Within r2SCAN meta-GGA, the (11-20) surface of MnFePtNi (R3m) (8.0 Å film) (remark: not the ground state) is found to have a DOS near EF (about ±0.2 eV) of 0.679 states/eV per atom, a spin polarisation in the vicinity of the Fermi level of -40.92 % and a max. atomic spin moment ms of 4.065 μB.
Within PBE+D3(BJ), the (112̄0) surface of InGaAlAs₃ (#156) (8.2 Å slab) is found to have an electron affinity of 4.0 eV.
ordered W₀.₅Mo₀.₅P₁.₅As₀.₅ (#8) was studied in DFT (PBEsol), where its DOS near EF (about ±0.4 eV) equals 0.192 states/eV per atom.
A sheet of ordered Hf₀.₅Zr₀.₅S₂ (#10) (3-layer) was studied in PBE+D3(BJ), where its electron affinity equals 5.4 eV.
The (001) surface of Cu₂As (#129) (5.9 Å slab) was studied in LDA (VWN), where its DOS near EF (about ±0.2 eV) equals 0.458 states/eV per atom.
Within DFT (PBEsol), Se substituting for C (next to 2 Ta and 4 W) in TaW3C4 (Pmm2) (1 in 16) is found to have a lattice parameter along the a axis of 2.952 angstrom, a b-axis length of 5.767 angstrom, a c-axis length of 5.123 angstrom, an average nearest-neighbor distance at the 6-coordinate dopant site of 2.375 angstrom and a volumetric strain based on volume per atom of 3.323 %.
Within DFT (PBE), the (110) surface of MnZn (#221) (8.3 Å slab) is found to have a DOS near EF (about ±0.2 eV) of 0.889 states/eV per atom, a spin polarisation in the vicinity of the Fermi level of -59.96 % and a max. atomic spin moment ms of 3.307 μB.
The (010) surface of Ti2HfCN2 (Imm2) (8.7 Å film) was studied in RPBE, where its DOS near EF (about ±0.2 eV) equals 0.282 states/eV per atom.
A S substitutional on Se in a sheet of Sb₂SeTe₂ (substitution level 1/7) was studied in PW91 (remark: doubtful), where its VBM depth below vacuum equals 5.1 eV.
A W substitutional on Mo in MoGeSi (#107) (substitution level 1/9) was studied in DFT (PBEsol), where its substitution energy E_sub equals 0.6 eV.
Within DFT (PBE), a Sb substitutional on Sn (site 3 of 4) in Pd₄AuAgSn₄ (#6) (doped with 25% antimony) is found to have a DOS near EF (about ±0.4 eV) of 0.330 states/eV per atom.
Within r2SCAN+rVV10, a neutral P-on-Ga antisite (site 2 of 4) in Al₂Ga₄P₃As₃ (#1) (calculated in a cell of 36 atoms) is found to have a calculated maximum bandgap in the neighbourhood of the Fermi energy of 0.418 eV and a calculated gap between the highest occupied and lowest unoccupied levels of 0.390 eV.
Within DFT (PBEsol), the (101̄0) surface of AuCuSb₂ (#164) (11.1 Å slab) is found to have an average nearest-neighbor distance ⟨dNN⟩ of 2.637 angstrom, a geometric slab thickness excluding atomic radii of 9.662 angstrom and a separation of the closest pair of atoms of 2.593 angstrom.
CoRu (#123) was studied in DFT (PBEsol), where its DOS near EF (about ±0.4 eV) equals 1.438 states/eV per atom and its spin polarisation in the vicinity of the Fermi level equals 3.68 %.
MgZnGeO₄ (#74) was studied in DFT (PBE), where its Hill shear modulus equals 79.92 GPa, its VRH Young's modulus equals 206.0 GPa, its Voigt-Reuss-Hill Poisson ratio ν_VRH equals 0.289, its isotropic aggregate VP equals 7.285 km/s, its vt (polycrystal) equals 3.970 km/s and its θD from the mean sound velocity equals 600.4 K.
Within PBE+D3(BJ), the (100) surface of beta-InGaO₃ (19.1 Å slab) (remark: doubtful: it includes the strain energy of another functional's geometry) is found to have a surface energy γ of 0.7 J/m^2.